Simulation summary

Calculations on PbAl2S4 [Cccm] with GGA-PBEsol yield a conduction-band effective mass of 0.51 m_e.
With DFT-LDA, we obtain for YSi₂TaO₈ [I4̄m2] a mass density of 5.826 g cm⁻³, an average nearest-neighbor distance of 1.712 Å, an a-axis length of 6.615 Å, a lattice parameter c of 5.914 Å and an average distance from the Y site to its 8 nearest neighbors of 2.262 Å.
With GGA-PBEsol, we obtain for In2GaAlP4 [I-4] (+2% biaxial strain in the (100) plane, other dimensions held) a harmonic mean of the directional hole effective masses of 0.203 m_e, a strain energy per atom of 8.968 meV per atom and a ⟨σ_∥⟩ (tension positive) of 3.103 GPa.
Calculations on tetragonal TiBaO₃ (uniaxial strain ∥ [001]: +0.5%) with TPSS yield a conduction-band effective mass of 0.66 m_e. Measurements on TiBaO3 (P4mm) find an electron mass of 6.5 m_e (n-type).
Calculations on SnMgO₃ [R32] (lattice fixed to that of CdSnO₃) with GGA-PBEsol yield a polycrystalline shear modulus in the Voigt-Reuss-Hill approximation of 53.62 GPa, an isotropic Young's modulus in the Voigt–Reuss–Hill (VRH) scheme of 131.8 GPa, a C11 of 164.3 GPa, a C12 of 50.51 GPa and a C13 of 28.99 GPa.
Calculations on merenskyite (PdTe₂) with DFT-LDA yield a mean density of states in a window of roughly ±0.2 eV centred on E_F of 0.477 states/eV per atom and an average Fermi velocity of 6.861 10⁵ m/s.
Calculations on Mo3Ni [Pm-3m] with GGA-PBEsol yield a wavenumber of the lowest-lying optical phonon at the Brillouin zone centre (negative if imaginary) of 191.2 cm⁻¹.
With GGA-PBEsol, we obtain for CoPd₂PtSi₄ [Pm] a V/N of 13.8 Å³ per atom.
Calculations on NiAs-type MoN [P6₃/mmc] with GGA-PBEsol yield an a-axis length of 2.897 Å, a lattice parameter c of 5.435 Å, a mass density of 9.244 g cm⁻³, an average nearest-neighbor distance of 2.155 Å, a shortest N nearest-neighbour distance of 2.155 Å and a distance from N to its farthest first-shell neighbor of 2.155 Å. In the lab, MoN (hexagonal) shows a density of 9.18 g/cm³ (theoretical (full) density).
With GGA-PBEsol, we obtain for ZnSiO₃ [C2/m] (uniaxial strain ∥ [010]: -2.25%) a conduction-band effective mass of 0.34 m_e.
Calculations on Ru3Pd2Ge2Si3 [Cmmm] with WC yield a mean density of states in a window of roughly ±0.2 eV centred on E_F of 0.324 states/eV per atom.
With MACE-MPA-0 (machine-learned potential), we obtain for PbSiGe2 [P-4m2] a heat of formation of 0.20 eV per atom.